{"compound": "bare GaAs(110)", "system": "Si atom (bonded to N and 3 C) of intact adsorbed SiMe3(NMe2), coverage 0.74 per nm²", "method": "r2SCAN+rVV10", "silicon–nitrogen bond length [Å]": 1.83, "minimum bond distance r_min(Si–C) [Å]": 1.86, "longest Si–C bond [Å]": 1.87, "height relative to the topmost heavy atom of the surface before adsorption [Å]": 3.2}
{"compound": "clean (110) facet of W", "system": "reaction [C2H5O]* + Hf(OtBu)4 → OtBu* + [C2H5O]Hf(OtBu)3 (Hf(OtBu)4 = tetrakis(tert-butoxo)hafnium) at a full inhibitor layer of ethanol (bound by EtOH → C2H5O* + ½ H2; 6.7 per nm²), less one molecule per cell,, in-plane cell area 1.48 nm², pressure of the gas 10 Pa", "method": "transition-state theory on optB88-vdW//r2SCAN+rVV10", "remark": "not checked against measurements; from a constrained structure, not a true saddle; the reference layer relaxed to a lower form; with estimated vibrations", "log k (base 10, k in s⁻¹) for the surface reaction from the adsorbed state at 250 °C": -34.7}
{"compound": "amorphous indium gallium zinc oxide with an atomic ratio of In:Ga:Zn = 4:2:3", "system": "H atom (of a hydroxyl; nearest O at 0.989 and 1.73 Å; its O has Zn at 2.10 Å (which has 4 O), In at 2.16 Å (6 O), In at 2.25 Å (6 O)) at interstitial H (charge +1; as a hydroxyl; nearest metals Zn at 2.4 Å, Zn at 2.5 Å, Ga at 2.6 Å, In at 2.7 Å and In at 2.8 Å)", "method": "r²SCAN", "remark": "such values missed their lab check, which had only other elements; a learned potential made the glass", "C_Q (e²qQ/h) of ²H [MHz]": 0.215, "electric field gradient asymmetry parameter": 0.03}
{"compound": "surface reaction CH3(ads) + O(ads) → CH2(ads) + OH(ads) on Mo(110)", "method": "r2SCAN+rVV10//rev-vdW-DF2", "remark": "not checked against measurements", "reaction energy relative to isolated adsorbed species, without coadsorbate interactions [eV]": 0.85}
{"compound": "clean TiN(100)", "system": "reaction [C2H5O]* + HfCl4 → Cl* + [C2H5O]HfCl3 at a full inhibitor layer of ethanol (bound by EtOH → C2H5O* + ½ H2; 6.7 per nm²), simulation cell cross-section 1.78 nm²", "method": "optB88-vdW//r2SCAN+rVV10", "remark": "not checked against measurements; from a constrained structure, not a true saddle; the constraint may raise the top", "apparent activation energy relative to the separated reactants [eV]": 1.36, "activation energy Ea referenced to the adsorbed state [eV]": 1.84}
{"compound": "gas-phase DEA reaction RhClBr + e⁻ → RhCl + Br⁻", "method": "B2GP-PLYP-D3(BJ)//ωB97X-D3(BJ)", "remark": "not checked against measurements", "thermochemical reaction threshold ΔE(0 K) [eV]": -0.74}
{"compound": "free-standing wurtzite (P6_3mc) AlN(0001) slab with 6 cation layers", "system": "2×2 in-plane cell, positive termination decorated with F⁻ and negative termination with H⁺, 3 of each per 33 Å²", "method": "r2SCAN+rVV10", "remark": "not checked against measurements", "out-of-plane distance between metal-ion layers 1 and 2, numbered from the positively poled face [Å]": 2.494, "out-of-plane distance between metal-ion layers 2 and 3, numbered from the positively poled face [Å]": 2.497, "out-of-plane distance between metal-ion layers 3 and 4, numbered from the positively poled face [Å]": 2.497, "out-of-plane distance between metal-ion layers 4 and 5, numbered from the positively poled face [Å]": 2.496, "out-of-plane distance between metal-ion layers 5 and 6, numbered from the positively poled face [Å]": 2.499}
{"compound": "Si(110) surface with all other surface sites capped by H", "system": "reaction CH3* + H* → CH4(g) (recombinative desorption) at two bonded surface atoms (Ge-CH3 and Ge-H), periodic surface cell, 1.25 nm²", "method": "r2SCAN+rVV10", "remark": "this method missed its lab check on barriers", "forward barrier from the beginning of the reaction path [eV]": 2.61, "reverse activation barrier measured from the adsorbed final state [eV]": 1.66}
{"compound": "gas-phase dissociative ionization e⁻ + Cu(OEt) → Cu⁺ + OEt + 2 e⁻", "method": "ωB97M-V//ωB97X-D3(BJ)", "remark": "not checked against measurements; a structure keeps a stray imaginary mode", "thermochemical reaction threshold ΔE(0 K) [eV]": 10.18}
{"compound": "the reaction AlH2* → AlH* + H* on Pt(111)", "method": "harmonic transition-state theory on r2SCAN+rVV10//rev-vdW-DF2", "remark": "the same calculation in rev-vdW-DF2 missed its lab check on barriers", "300 °C reverse rate constant per site at unit coverages, log10(k/s⁻¹)": 8.5}
{"compound": "acetone adsorbed on hydroxylated monoclinic HfO2(-111), with 2.3 terminal OH and 2.3 bridging OH per nm²", "system": "0.76 intact molecules per nm²", "method": "HSE06-D3//r2SCAN+rVV10", "remark": "not checked against measurements; a bond of the surface opens", "E_slab+ads − E_slab − E_ads,free [eV]": -1.30}
{"compound": "CH2C(CH)CH2O(ads) on Ru(10-15)", "method": "rev-vdW-DF2", "shortest C–Ru bond length between adsorbate and surface [Å]": 2.06, "shortest H–Ru bond length between adsorbate and surface [Å]": 1.91, "shortest O–Ru bond length between adsorbate and surface [Å]": 2.07, "length of the C–H bond in the adsorbed state [Å]": 1.18, "longest C-C bond length in the adsorbate [Å]": 1.53, "length of the C–O bond in the adsorbed state [Å]": 1.44}